Computed values

When gaseous ZrF(NMe2) (name: (dimethylamido)fluorozirconium) is calculated with ωB97M-V//ωB97X-D3(BJ) (remark: a ground state's spin is unsure), the proportion of Zr 5s character in the vertically ionised molecular orbital is 59 %, the proportion of Zr 4d character in the vertically ionised molecular orbital is 31 %, the vacated-MO fraction outside the free atoms' occupied AO shells (vertical ionization) is 8 % and the hole-orbital RMS radius (vertical ionisation) is 1.9 Å.